PbHgSSe (space group P3m1, no. 156) | PET-MAD-S 1.6 (machine-learned potential) | elastic stiffness coefficient c11: 48.39 GPa | elastic stiffness coefficient c12: 31.56 GPa | elastic stiffness coefficient c13: 28.87 GPa | elastic stiffness coefficient c33: 46.34 GPa | elastic stiffness coefficient c44: -6.58 GPa
Fe2CoNi (space group P4/mmm, no. 123) | PET-OMat-S (machine-learned potential) | elastic stiffness coefficient c11: 166.6 GPa | elastic stiffness coefficient c12: 190.5 GPa | elastic stiffness coefficient c13: 135.7 GPa | elastic stiffness coefficient c33: 230.1 GPa | elastic stiffness coefficient c44: 98.41 GPa
InAlBN3 (space group P3m1, no. 156) | r²SCAN (remark: doubtful: the cell is unstable against strain in DFT) | elastic stiffness coefficient c11: -121.3 GPa | elastic stiffness coefficient c12: 533.5 GPa | elastic stiffness coefficient c13: 108.1 GPa | elastic stiffness coefficient c33: 534.8 GPa | elastic stiffness coefficient c44: 53.92 GPa
TiWAl2 (space group P4/mmm) | PET-OMat-S (machine-learned potential) | elastic stiffness coefficient c11: 277.8 GPa | elastic stiffness coefficient c12: 73.36 GPa | elastic stiffness coefficient c13: 101.5 GPa | elastic stiffness coefficient c33: 238.4 GPa | elastic stiffness coefficient c44: 92.98 GPa
Co2Pt2VGe (space group P-6m2, no. 187) | MACE-MPA-0 (machine-learned potential) | elastic stiffness coefficient c11: 233.8 GPa | elastic stiffness coefficient c12: 255.1 GPa | elastic stiffness coefficient c13: 106.3 GPa | elastic stiffness coefficient c33: 299.1 GPa | elastic stiffness coefficient c44: 27.70 GPa
nickel (Ni) | DFT-LDA | elastic stiffness coefficient c11: 351.8 GPa | elastic stiffness coefficient c12: 212.8 GPa | elastic stiffness coefficient c44: 155.7 GPa | Poisson's ratio (Voigt–Reuss–Hill average): 0.310 | polycrystalline P-wave velocity: 6.503 km/s | transverse elastic wave velocity in the polycrystal: 3.411 km/s; vs experiment: C11 = 247 GPa (fcc), C12 = 150 GPa (rounded values), C44 = 124 GPa (cubic, single crystal, 298 K, adiabatic), Poisson's ratio = 0.31 (293 K), longitudinal speed of sound = 5.6 km/s (isotropic), transverse speed of sound = 2960 m/s (from measured elastic properties)
Sr2LaFeO6 (space group R-3, no. 148) | PET-OMat-S (machine-learned potential) | elastic stiffness coefficient c11: 154.6 GPa | elastic stiffness coefficient c12: 101.6 GPa | elastic stiffness coefficient c13: 66.79 GPa | elastic stiffness coefficient c33: 165.8 GPa | elastic stiffness coefficient c44: 8.57 GPa
ScInSe2Te (space group R3m, no. 160) | PBE+D3(BJ) (remark: doubtful: the cell is unstable against strain in DFT) | elastic stiffness coefficient c11: 71.35 GPa | elastic stiffness coefficient c12: 46.42 GPa | elastic stiffness coefficient c13: 20.43 GPa | elastic stiffness coefficient c33: 51.64 GPa | elastic stiffness coefficient c44: 2.32 GPa
YScGaN3 (space group P3m1, no. 156) | r²SCAN | elastic stiffness coefficient c11: 301.6 GPa | elastic stiffness coefficient c12: 186.9 GPa | elastic stiffness coefficient c13: 98.05 GPa | elastic stiffness coefficient c33: 399.9 GPa | elastic stiffness coefficient c44: 58.63 GPa
barium zirconium sulfide (BaZrS3) (space group P6_3/mmc, no. 194) | GGA-PBE (remark: doubtful: the cell is unstable against strain in DFT) | elastic stiffness coefficient c11: 72.80 GPa | elastic stiffness coefficient c12: 28.18 GPa | elastic stiffness coefficient c13: 11.40 GPa | elastic stiffness coefficient c33: 112.2 GPa | elastic stiffness coefficient c44: -13.54 GPa
Ag2BiPO6 (space group R3, no. 146) | MACE-MPA-0 (machine-learned potential) | elastic stiffness coefficient c11: 124.0 GPa | elastic stiffness coefficient c12: 57.28 GPa | elastic stiffness coefficient c13: 47.06 GPa | elastic stiffness coefficient c33: 71.60 GPa | elastic stiffness coefficient c44: -6.07 GPa
ScYO3 (space group P3m1, no. 156) | GGA-PBEsol (remark: doubtful: the cell is unstable against strain in DFT) | elastic stiffness coefficient c11: 261.6 GPa | elastic stiffness coefficient c12: 163.2 GPa | elastic stiffness coefficient c13: 105.1 GPa | elastic stiffness coefficient c33: 178.7 GPa | elastic stiffness coefficient c44: 84.88 GPa
SnZnSSe (space group P3m1, no. 156) | PET-OMat-S (machine-learned potential) (remark: doubtful: the cell is unstable against strain in DFT) | elastic stiffness coefficient c11: 55.36 GPa | elastic stiffness coefficient c12: 24.87 GPa | elastic stiffness coefficient c13: 18.31 GPa | elastic stiffness coefficient c33: 37.43 GPa | elastic stiffness coefficient c44: -11.59 GPa
PbHgS2 (space group P3m1) | PET-OMat-S (machine-learned potential) | elastic stiffness coefficient c11: 49.20 GPa | elastic stiffness coefficient c12: 29.05 GPa | elastic stiffness coefficient c13: 26.62 GPa | elastic stiffness coefficient c33: 45.78 GPa | elastic stiffness coefficient c44: -7.45 GPa
HgBe2S3 (space group P6_3mc, no. 186) | RPBE (remark: doubtful) | elastic stiffness coefficient c11: 38.17 GPa | elastic stiffness coefficient c12: 45.15 GPa | elastic stiffness coefficient c13: 25.09 GPa | elastic stiffness coefficient c33: 174.0 GPa | elastic stiffness coefficient c44: 20.55 GPa
Ba2TiSiO6 (space group Fm-3m, no. 225) | rigid-ion Morse (force field) | elastic stiffness coefficient c11: 167.5 GPa | elastic stiffness coefficient c12: 185.9 GPa | elastic stiffness coefficient c44: 156.8 GPa